rutile tin dioxide (P4₂/mnm), -3% uniaxial strain along [001], other dimensions held by PET-OMat-S (machine-learned potential) (remark: without LO-TO splitting) -> highest phonon wavenumber at q = 0 (without LO–TO splitting) 740 cm-1 [experimental value: unstrained SnO2 (rutile, P42/mnm): highest zone-centre phonon 782 cm⁻¹ (single crystal, B2g, Raman active)]
TiGeSi (F222), +0.5% biaxial strain in the (001) plane by DFT (PBE) -> calculated E_gap 0.00 eV